At the DFT-r2SCAN level, Na-for-Ta substitution in amorphous Ru₅₀Ta₅₀ (site average) (remark: this method missed its lab check; a learned potential made the glass; some hops differ from the host atom's; only 1 site gave a value; sites were chosen for an easy hop of the host's atom) shows an activation energy of the vacancy hop relative to Ta's own (barrier difference less binding) of -1.16 eV. At the RPBE on r2SCAN geometries level, Rh-for-Ta substitution in amorphous Ni₅₀Ta₅₀ (site average) (remark: the same calculation in r2SCAN missed its lab check; a learned potential made the glass; only 2 sites gave a value; sites were chosen for an easy hop of the host's atom) shows an activation energy of the vacancy hop relative to Ta's own (barrier difference less binding) of 0.71 eV. At the RPBE on r2SCAN geometries level, Ag-for-Ta substitution in amorphous TaB₂ (site average) (remark: not checked against measurements; a learned potential made the glass; some hops end in hardly any well; some hops differ from the host atom's; sites were chosen for an easy hop of the host's atom) shows an activation energy of the vacancy hop relative to Ta's own (barrier difference less binding) of -1.95 eV. At the DFT-r2SCAN level, Ge-for-Ta substitution in amorphous Ru₅₀Ta₅₀ (site average) (remark: this method missed its lab check; a learned potential made the glass; only 1 site gave a value; sites were chosen for an easy hop of the host's atom) shows an activation energy of the vacancy hop relative to Ta's own (barrier difference less binding) of -1.31 eV. At the RPBE on r2SCAN geometries level, Sn on Ta's site in amorphous Ta4N5 (mean over sites) (remark: not checked against measurements; a learned potential made the glass; only 1 site gave a value; sites were chosen for an easy hop of the host's atom) shows an activation energy of the vacancy hop relative to Ta's own (barrier difference less binding) of -0.91 eV. At the PBEsol on r2SCAN geometries level, Al-for-Ta substitution in amorphous Ru₅₀Ta₅₀ (site average) (remark: the same calculation in r2SCAN missed its lab check; a learned potential made the glass; only 1 site gave a value; sites were chosen for an easy hop of the host's atom) shows an activation energy of the vacancy hop relative to Ta's own (barrier difference less binding) of -1.02 eV. At the DFT-r2SCAN level, Rh-for-Ta substitution in amorphous Ir₄₅Ta₅₅ (site average) (remark: this method missed its lab check; a learned potential made the glass; only 2 sites gave a value; sites were chosen for an easy hop of the host's atom) shows an activation energy of the vacancy hop relative to Ta's own (barrier difference less binding) of 0.69 eV. At the DFT-r2SCAN level, Bi-for-Ta substitution in amorphous TaN (site average) (remark: not checked against measurements; a learned potential made the glass; some hops end in hardly any well; some hops differ from the host atom's; only 1 site gave a value; sites were chosen for an easy hop of the host's atom) shows an activation energy of the vacancy hop relative to Ta's own (barrier difference less binding) of -1.75 eV. At the RPBE on r2SCAN geometries level, In on Ta's site in amorphous Ta36Si14N50 (mean over sites) (remark: not checked against measurements; a learned potential made the glass; other atoms move most in some hops; some hops differ from the host atom's; only 1 site gave a value; sites were chosen for an easy hop of the host's atom) shows an activation energy of the vacancy hop relative to Ta's own (barrier difference less binding) of -1.23 eV. At the RPBE on r2SCAN geometries level, W-for-Ta substitution in amorphous Ru₅₀Ta₅₀ (site average) (remark: the same calculation in r2SCAN missed its lab check; a learned potential made the glass; only 1 site gave a value; sites were chosen for an easy hop of the host's atom) shows an activation energy of the vacancy hop relative to Ta's own (barrier difference less binding) of 0.11 eV. At the PBEsol on r2SCAN geometries level, Li on Ta's site in amorphous Ru50Ta50 (mean over sites) (remark: the same calculation in r2SCAN missed its lab check; a learned potential made the glass; only 2 sites gave a value; sites were chosen for an easy hop of the host's atom) shows an activation energy of the vacancy hop relative to Ta's own (barrier difference less binding) of -0.65 eV. According to RPBE on r2SCAN geometries, Ru-for-Ta substitution in amorphous Ru₅₀Ta₅₀ (site average) (remark: the same calculation in r2SCAN missed its lab check; a learned potential made the glass; only 1 site gave a value; sites were chosen for an easy hop of the host's atom) has an activation energy of the vacancy hop relative to Ta's own (barrier difference less binding) of 0.28 eV. At the PBEsol on r2SCAN geometries level, In-for-Ta substitution in amorphous Ru₅₀Ta₅₀ (site average) (remark: the same calculation in r2SCAN missed its lab check; a learned potential made the glass; only 2 sites gave a value; sites were chosen for an easy hop of the host's atom) shows an activation energy of the vacancy hop relative to Ta's own (barrier difference less binding) of -0.69 eV. At the RPBE on r2SCAN geometries level, Ru on Ta's site in amorphous Cu50Ta50 (mean over sites) (remark: the same calculation in r2SCAN missed its lab check; a learned potential made the glass; only 2 sites gave a value; sites were chosen for an easy hop of the host's atom) shows an activation energy of the vacancy hop relative to Ta's own (barrier difference less binding) of 0.85 eV. According to PBEsol on r2SCAN geometries, Ag on Ta's site in amorphous Ru50Ta50 (mean over sites) (remark: the same calculation in r2SCAN missed its lab check; a learned potential made the glass; only 2 sites gave a value; sites were chosen for an easy hop of the host's atom) has an activation energy of the vacancy hop relative to Ta's own (barrier difference less binding) of -0.18 eV. At the PBEsol on r2SCAN geometries level, Si on Ta's site in amorphous Cu50Ta50 (mean over sites) (remark: the same calculation in r2SCAN missed its lab check; a learned potential made the glass; only 1 site gave a value; sites were chosen for an easy hop of the host's atom) shows an activation energy of the vacancy hop relative to Ta's own (barrier difference less binding) of 0.18 eV. At the DFT-r2SCAN level, Ru-for-Ta substitution in amorphous Ir₄₅Ta₅₅ (site average) (remark: this method missed its lab check; a learned potential made the glass; only 2 sites gave a value; sites were chosen for an easy hop of the host's atom) shows an activation energy of the vacancy hop relative to Ta's own (barrier difference less binding) of 1.05 eV. At the DFT-r2SCAN level, Rh-for-Ta substitution in amorphous Ta₅₀N₃₂O₁₈ (site average) (remark: not checked against measurements; a learned potential made the glass; some hops end in hardly any well; some hops differ from the host atom's; sites were chosen for an easy hop of the host's atom) shows an activation energy of the vacancy hop relative to Ta's own (barrier difference less binding) of 0.17 eV. At the DFT-r2SCAN level, Mg-for-Ta substitution in amorphous Ru₅₀Ta₅₀ (site average) (remark: this method missed its lab check; a learned potential made the glass; only 2 sites gave a value; sites were chosen for an easy hop of the host's atom) shows an activation energy of the vacancy hop relative to Ta's own (barrier difference less binding) of -0.71 eV. According to RPBE on r2SCAN geometries, Pd-for-Ta substitution in amorphous Ta₄N₅ (site average) (remark: not checked against measurements; a learned potential made the glass; some hops differ from the host atom's; only 2 sites gave a value; sites were chosen for an easy hop of the host's atom) has an activation energy of the vacancy hop relative to Ta's own (barrier difference less binding) of 0.47 eV. According to DFT-r2SCAN, Pt on Ta's site in amorphous Ta4N5 (mean over sites) (remark: not checked against measurements; a learned potential made the glass; other atoms move most in some hops; some hops don't start from their lowest state; some hops differ from the host atom's; sites were chosen for an easy hop of the host's atom) has an activation energy of the vacancy hop relative to Ta's own (barrier difference less binding) of 0.36 eV. According to RPBE on r2SCAN geometries, Al on Ta's site in amorphous Ir45Ta55 (mean over sites) (remark: the same calculation in r2SCAN missed its lab check; a learned potential made the glass; only 2 sites gave a value; sites were chosen for an easy hop of the host's atom) has an activation energy of the vacancy hop relative to Ta's own (barrier difference less binding) of -0.04 eV. According to PBEsol on r2SCAN geometries, Nb-for-Ta substitution in amorphous Ru₅₀Ta₅₀ (site average) (remark: the same calculation in r2SCAN missed its lab check; a learned potential made the glass; only 2 sites gave a value; sites were chosen for an easy hop of the host's atom) has an activation energy of the vacancy hop relative to Ta's own (barrier difference less binding) of -0.04 eV.